Simulation summary

crystal; space group; case; theory; remark; result
H:Si(001)-2×1; -; reaction CH3(g) + H* → CH4(g) (abstraction by a radical) at a surface Ge atom next to Ge, in-plane supercell area of 2.36 nm²; HSE06-D3(BJ)//r2SCAN+rVV10 with a CCSD(T) cluster correction; not checked against measurements; "reactant adsorption energy (negative if bound) -0.13 eV; ΔE from infinitely separated reactants to infinitely separated products -1.48 eV; reaction energy ΔEr before product desorption, referenced to the separated reactants -1.61 eV; energy required to desorb the gaseous product 0.14 eV"
sphalerite-type cadmium(II) telluride; -; Zn replacing Cd (Zn_Cd), zero net charge; PBEsol (partly with r2SCAN force constants) + T-matrix; "not checked against measurements; a lower structure may have been missed; this charge state may not be the stable one"; lowest-lying phonon scattering resonance frequency, phase-shift derived, sharp or broad 1.6 THz
wurtzite beryllium monoxide; -; Ce replacing Be (Ce_Be); G₀W₀@r2SCAN + r2SCAN relaxation energies; "less sure for a partly filled d or f shell; an unsure finite-size correction; the host's gap may be too narrow; not converged with the cell's size; not checked against measurements"; double donor level (+2/+1) above Ev 3.49 eV
amorphous In-Ga-Zn oxide (In:Ga:Zn = 5:1:6); -; "O atom (neighbours Ga at 1.82 Å (which has 4 O), In at 2.07 Å (5 O), In at 2.13 Å (5 O); 3.49 Å from the defect) at an O vacancy holding one H (charge +1; as H on metal; the missing O was bonded to 2 In and 2 Zn; nearest metals Zn at 1.7 Å, In at 2.0 Å, In at 2.6 Å, Zn at 2.8 Å and Zn at 3.0 Å)"; LAK ΔSCF on r2SCAN geometries; "not checked against measurements; a learned potential made the glass; without the cell's charged background, about 0.2 eV higher per unit of positive charge"; core-electron binding energy shift ΔCEBE of O 1s from the O mean in the defect-free film 0.37 eV
InN (P63mc) with Sn on 1.39% of the In sites (4.5×10²⁰ cm⁻³); -; periodic array of neutral dopants, at the undoped r2SCAN lattice, no spin-orbit coupling; LAK on r2SCAN geometries; the same calculation in HSE06 missed its lab check; "BM shift (undoped host, RBA, same electron density n) 1.280 eV; optical effective mass of the undoped host in the rigid-band approximation at the same electron concentration 0.325 m_e; unscreened intraband plasma energy ħω_p of the dopant-free host with the Fermi level rigidly shifted to the same electron density 1.37 eV"
c-boron nitride; -; Ni replacing B (Ni_B), charge +1, spin 1, about Cs symmetry, nucleus: Ni with 4 N at 1.77 Å, part of the defect and with the most spin; r2SCAN on HSE06 geometries; "transition-metal guests' couplings missed their lab check; much of the isotropic part may be the PAW potential's error; the orbital term is left out, and may be large"; A_iso(⁶¹Ni) 44.4 MHz
amorphous gallium zinc oxide with an atomic Ga:Zn ratio of 2:1; -; O atom (neighbours Ga at 1.82 Å (which has 4 O), Ga at 1.95 Å (5 O), Zn at 1.98 Å (4 O)), quenched sample no. 4, free of defects, convolved with a 1 eV broadening function, energies calibrated on the observed peak of ZnO; r2SCAN with half a core hole; "not checked against measurements; a learned potential made the glass"; "O K-edge absorption cross section at the 1st of 3 peaks 1.08 Mb; σ_peak (O K-edge, 2nd of 3 peaks) 1.04 Mb; absolute height of the 3rd of 3 oxygen K-edge absorption peaks 0.57 Mb"
alpha-aluminum(III) oxide; -; Ga–Mg complex (Ga_Al–Mg_Al), charge 0, spin 1/2, about C1 symmetry, nucleus: O with 2 Al at 1.84 to 1.95 Å and 1 Mg at 2.02 Å, with the most spin; HSE; -; "¹⁷O Fermi contact term -43.9 MHz; anisotropic part b of the ¹⁷O hyperfine interaction (A∥ = a_iso + 2b) -111 MHz; quadrupolar coupling constant χ of oxygen-17 -13.1 MHz; electric field gradient asymmetry parameter 0.08; net spin within the atom's Voronoi cell 0.711 electrons; spin-up minus spin-down s occupation in the atom's PAW sphere 0.011 electrons"
Si2N2O; Cmc21; interstitial Zn, in the lowest form on its migration path; GGA-PBEsol; not checked against measurements; "lowest principal value of the defect elastic dipole, q = +2, Fermi energy at the valence-band maximum (expansion positive) -15.0 eV; intermediate principal value of the force dipole tensor (elastic dipole, positive for dilation of the crystal) in the +2 charge state, EF at the valence band top -14.2 eV; highest elastic dipole principal value for the defect with charge +2, Fermi level at the top of the valence band (expansion positive) -11.2 eV"
InP:Pb (F-43m, [Pb] = 1.2×10²¹ cm⁻³, 6.25% of the In sublattice); -; neutral dopants in a periodic supercell, lattice constants fixed at the undoped r2SCAN+rVV10 values, without SOC; HSE06 on r2SCAN geometries; "not checked against measurements; its carriers are neither clearly free nor bound"; "spin magnetic moment per dopant atom 1 μB; local magnetic moment of Pb 0.16 μB; magnetic moment on the ligands of Pb 0.42 μB"
cubic CoSi2 (cobalt disilicide); No. 225; Hf on Si's site near Si on Co's site; r²SCAN; -; Δr(Hf, nearest ideal Si site) 0.08 Å
Cl/Ge(100)-(2×1) with Cl-Ge-Ge-Cl dimers; -; "etch step (*Ge)2GeCl2 + HF(g) → (*Ge)GeCl2F + *GeH (HF breaking the Ge-Ge back bond; once the site has reacted with 1 Cl2), simulation cell of 1.28 nm²"; transition-state theory on HSE06-D3(BJ)//r2SCAN+rVV10 with a ωB97M-V cluster correction; "r2SCAN+rVV10 missed its lab check on barriers; includes the strain of a crowded layer"; "log10 of the forward rate per vacant site (s⁻¹) from the gas at a reactant partial pressure of 1 Torr and 25 °C -14.3; log10 of the forward rate per vacant site (s⁻¹) from the gas at a reactant partial pressure of 1 Torr and 250 °C -6.5; log10 of the forward rate per vacant site (s⁻¹) from the gas at a reactant partial pressure of 1 Torr and 600 °C -2.1; log base 10 of the per-second reaction rate constant of the adsorbed species at 25 °C -9.3; log base 10 of the per-second reaction rate constant of the adsorbed species at 250 °C 0.7; log base 10 of the per-second reaction rate constant of the adsorbed species at 600 °C 6.0"
(CH3)3CNH2 on Ru(0001) + 1.9 chd/nm² precoverage; -; 1.59 nm² cell, chd: 1,3-cyclohexadiene; rev-vdW-DF2; "this method missed its lab check on clean surfaces; the clean surface's cell may differ in width"; adsorption energy difference from the bare surface (positive if weaker) 0.32 eV
orthorhombic TiSi (titanium monosilicide); No. 62; freestanding 1.75-nm-thick (001)-oriented thin film, 28 atomic layers thick, each surface Si/Ti-terminated and cut 1.13 Å above the underlying Si/Ti layer, T = 300 K, current in the [100] direction; r²SCAN; not checked against measurements; "Sharvin conductance per unit width 4.66 G₀/nm; Sharvin conductance per unit cross section GSh/A 0.207 ×10¹⁵ S/m²; ballistic conductance per unit area relative to bulk 0.866; conductivity relative to bulk at the same constant relaxation time 0.481"
o-hafnium(IV) oxide; No. 29; N–H complex (N_O–H_i), charge -1, spin 1/2, on the O site with 3 Hf at a mean 2.10 Å, about C1 symmetry, nucleus: H with 1 N at 1.02 Å and 2 Hf at 2.37 to 2.41 Å, part of the defect, 2.76 Å from the atom with the most spin; HSE; "this charge is never the stable one; the electron may be partly the host's own"; "¹H principal hyperfine coupling constant (smallest in magnitude) -0.05 MHz; intermediate-magnitude principal value of the ¹H hyperfine tensor -0.48 MHz; ¹H principal hyperfine coupling constant (largest in magnitude) 4.05 MHz"
orthorhombic ZrSi2 (zirconium disilicide); No. 63; Ga replacing Zr (Ga_Zr); PBEsol on r2SCAN geometries; not checked against measurements; solution energy of Ga relative to bulk Ga and bulk Zr 4.36 eV
O vacancy near the amorphous Al2O3/β-Ga2O3(-201) interface; -; 0.8 Å into the β-Ga2O3 from interface 2, total charge +1, reaction: H in the O vacancy → the vacancy + H on a nearby anion; HISS; "one path at one site in one model; not checked against measurements"; "ETS − EIS 2.12 eV; reverse reaction barrier 1.48 eV; ΔE_rxn 0.64 eV"
zincblende gallium monoarsenide; -; B–H complex (B_Ga–H_i), charge 0, spin 1/2, about C3v symmetry, nucleus: Ga with 4 As at 2.44 to 2.46 Å, 5.95 Å from the atom with the most spin, mean of 3 alike; r2SCAN on HSE06 geometries; "the isotropic part lacks core polarization; in a test radical the isotropic part was over 25% off the all-electron value"; "⁶⁹Ga isotropic hyperfine coupling 45.0 MHz; dipolar hyperfine coupling T(⁶⁹Ga) (A∥ = A_iso + 2T) 3.98 MHz"
process that consumes Pt(PF3)4(g) and 2 O2(g) and evolves 4 POF3(g) per atom of solid platinum deposited; -; -; ωB97M-V with measured sublimation enthalpies; this method missed its lab check; change in enthalpy on reaction, ΔH, at 298 K -10.14 eV
HF-mediated oxidation of the Ge-H linkage of cluster GeH2(SiH3)-H (SiGe model) by H2O2 in H2O; -; 3 additional explicit water molecules, 1 M preassociated etchant, single-step oxidation; r2SCAN-D4/SMD//B3LYP-D4; "this method missed its lab check; the change with temperature is unreliable; B3LYP-D4 and ωB97M-V disagree, so the saddle may be misplaced; ωB97M-V's barriers for Ge and SiGe are far above those from measured etch rates"; log10 of the Eyring rate constant per bond (s⁻¹) at 80 °C and 1 M preassociated etchant -0.9
Si2CN4; Aea2; Cr on C's site; r²SCAN; -; "on-site magnetic moment of Cr in the 0 charge state, integrated over the PAW sphere 1.92 μB; on-site magnetic moment of Cr in the -2 charge state, integrated over the PAW sphere 1.86 μB; on-site magnetic moment of Cr in the -3 charge state, integrated over the PAW sphere 0.96 μB"
substitutional N on the O site in amorphous In-Ga-O (In:Ga = 1:5); -; average over sites; DD-PBE0; "a learned potential made the glass; not checked against measurements, and a related check on crystals missed; a single hole may be bound too weakly"; defect correlation energy U_eff 0.24 eV
amorphous In-Ga-Zn oxide (In:Ga:Zn = 1:3:2); -; "O atom (bonded to 2 Ga; 3.28 Å from the defect) at an O vacancy holding one H (charge +1; as H on metal; the missing O was bonded to 2 In and 1 Ga; nearest metals In at 1.9 Å, In at 2.1 Å, Ga at 2.8 Å, Zn at 3.3 Å and Ga at 3.4 Å)"; r²SCAN; "such values missed their lab check; a learned potential made the glass"; "¹⁷O quadrupole coupling C_Q (eQV_zz/h) -5.07 MHz; quadrupolar asymmetry parameter ηQ 0.82"
hydroxyl-terminated bixbyite In2O3(111) with 3.4 bridging OH groups per square nanometer; -; "C atom (in C2F3O2; bonded to 2 O and C) of the adsorbed product of the step OH* + CF3COOH → O2CCF3* + H2O, 0.56 nm⁻² coverage"; PBEsol ΔSCF on r2SCAN+rVV10 geometries; "its lab check passed, but had no case like this; the product may have lower forms; less sure, as electrons probably drifted into a level that the hole pulls down"; C 1s BE (vs. E_vac of the adsorbate-free surface, one-point calibration to experiment) 293.17 eV